Calculated properties

According to DFT-r2SCAN, SrNiTeO6 (P312) has an ordinary refractive index of 2.342 and a refractive index n<sub>c</sub> (E ∥ c) of 1.810.
At the r2SCAN+U level, monoclinic Ba<sub>2</sub>Ni(PO<sub>4</sub>)<sub>2</sub> (P2<sub>1</sub>/c) shows a net magnetic moment μ of 0.00 μB per atom.
At the r2SCAN+rVV10 level, tetragonal SrAu<sub>2</sub>Se<sub>2</sub> (I4<sub>1</sub>/amd) (at 300 K) shows a median phonon group velocity (heat-carrying modes, κ<sub>max</sub> direction) of 1.4 km/s and a median heat-carrier lifetime in the most thermally conductive direction of 1.8 ps.
At the r2SCAN+rVV10 level, monoclinic CsRbZnBr<sub>4</sub> (P2<sub>1</sub>/m) shows a constant-volume specific heat capacity at 298 K of 0.283 J/(g K).
At the r2SCAN + SOC level, holes in orthorhombic barium silicide (remark: The undoped crystal's own electrons and holes change the coefficient by 10 μV/K or more up to 10¹⁸ per cm³ at 900 K, and the second set's often at heavier doping and lower temperature too. Those values hang on the gap, and on giving electrons and holes the same relaxation time. r2SCAN usually makes a gap too narrow. HSE06 gives these bands a gap of 1.28 eV) shows a thermoelectric power at 300 K and a carrier density of 1e+18 cm⁻³ of 491 μV/K, a thermoelectric power at 300 K and a carrier density of 1e+19 cm⁻³ of 297 μV/K, a thermoelectric power at 300 K and a carrier density of 1e+20 cm⁻³ of 130 μV/K and a thermoelectric power at 300 K and a carrier density of 1e+21 cm⁻³ of 54 μV/K.
At the HSE06 + SOC level, holes in orthorhombic Cu<sub>2</sub>GeS<sub>3</sub> (copper germanium sulphide) (Imm2) shows a thermoelectric power at 600 K and a carrier density of 1e+18 cm⁻³ of 560 μV/K, a thermoelectric power at 600 K and a carrier density of 1e+19 cm⁻³ of 418 μV/K, a thermoelectric power at 600 K and a carrier density of 1e+20 cm⁻³ of 225 μV/K and a thermoelectric power at 600 K and a carrier density of 1e+21 cm⁻³ of 71 μV/K.
According to DFT-r2SCAN, rhombohedral LuBiO<sub>3</sub> (R-3) has an electron polaron coupling constant α of 2.31, an e⁻ polaron binding energy of 140 meV, an electron polaron effective mass of 1.3 m₀, a Fröhlich electron-phonon coupling parameter for holes of 4.67, a polaronic binding energy of a hole of 297 meV and an average longitudinal optical (LO) phonon energy of 59 meV.
According to r2SCAN+rVV10, Ag2Al2Te3Se (C2) (at 300 K) has a 50% thermal conductivity accumulation frequency of 21 cm⁻¹ and a 90% thermal conductivity accumulation frequency of 88 cm⁻¹.
According to DFT-r2SCAN, zircon-type terbium orthoarsenate (at 600 K) has a lattice thermal conductivity κ<sub>L</sub> of 5.4 W/m-K, an isotopically pure lattice thermal conductivity of 5.4 W/m-K, a lattice thermal conductivity κ<sub>L</sub> for 100 nm grains of 4.1 W/m-K, a lattice heat diffusivity of 1.9 mm²/s, a heat capacity at constant volume (C<sub>v</sub>) of 2.84 MJ/(m³ K) and a heat-capacity-weighted anharmonic linewidth (% of frequency) of 2.9.
According to r2SCAN+U, orthorhombic NiNb<sub>2</sub>O<sub>6</sub> (nickel(II) niobate) (Pbcn) has a per-axis rms displacement of Ni atoms from equilibrium at 298 K of 0.068 Å, a per-axis rms displacement of Nb atoms from equilibrium at 298 K of 0.060 Å and a per-axis rms displacement of O atoms from equilibrium at 298 K of 0.075 Å.
According to DFT-r2SCAN, wurtzite cadmium(II) telluride (P6<sub>3</sub>mc) has a valence band edge slope dE_v/dT at 300 K with fixed lattice parameters of 0.19 meV/K, a VBM ZPR (fixed lattice) of 21 meV and a VBM renormalization at 300 K without thermal expansion of 67 meV.
According to DFT-r2SCAN, tetragonal SrMgIn<sub>3</sub> (I-4m2) has a rate of change of the top mode's frequency with pressure of 8.1 cm-1/GPa, a Gruneisen parameter of the highest phonon mode of 1.67, a smallest Gruneisen parameter of phonon modes at 50 cm-1 and above of 1.3 and a K<sub>0</sub> of 42 GPa.